1. barium calcium telluride (Ba2CaTe3) (space group P-3m1, trigonal), K dopant on a Ba site: r²SCAN+rVV10 with HSE06 band edges (remark: further charges may be stable) transition level above valence band (0/-1) 0.21 eV, transition level below conduction band (0/-1) 1.97 eV